First-principles data

Compound; System; Method; Remark; ¹⁷O quadrupole coupling C_Q (eQV_zz/h) [MHz]
amorphous In-Ga-Zn-O (In:Ga:Zn = 5:1:3); "O atom (bonded to 2 In and 1 Zn; 3.20 Å from the defect) at an O vacancy (charge +2; the missing O was bonded to 4 In; nearest metals In at 2.2 Å, In at 2.4 Å, In at 2.4 Å, In at 2.4 Å and Zn at 3.6 Å)"; LAK on r2SCAN geometries; "such values missed their lab check; a learned potential made the glass"; 3.84